First-principles data

Calculations on the (100) surface of IrPdGe2 in Pmn21 (7.3 Å film) with LDA (remark: doubtful: it includes the strain energy of another functional's geometry) yield a surface energy per unit area of 1.80 J m-2.
Calculations on a substitutional lead impurity at the gallium site in rock-salt GaTe in Fm-3m (substituted fraction x = 1/27) with LDA (remark: doubtful: it includes the strain energy of another functional's geometry) yield a ΔE_sub of 0.35 eV.
Calculations on the neutral iridium self-interstitial in Y4RuIr2 in R-3m (28 atoms per supercell, pure elements as reference) with PBEsol yield a defect formation energy of -0.91 eV.
With r2SCAN, we obtain for a (11-20) thin film of FrLuSe2 (roughly 8 angstroms thick, using the ordered phase's crystallographic axes) a calculated E_g^dir of 2.487 eV.
With PBEsol, we obtain for the (100) surface of BaMgSnAs2 in Cmc21 (film thickness 4.5 Å) a surface energy per unit area of 0.52 J m-2.
With r2SCAN, we obtain for the (11-20) surface of YCuP in P-6m2 (11.7 Å film) a surface energy per unit area of 1.60 J m-2.
Calculations on Ga2Al3N5 in C2/m with r²SCAN+D3(BJ)-ATM (remark: doubtful) yield a CBM effective mass of 0.37 m_0.
Calculations on the (100) surface of AlSnS2 in I4/mcm (film thickness 7.8 Å) with PBEsol yield a DOS near E_F (about ±0.2 eV) of 0.329 states/eV per atom.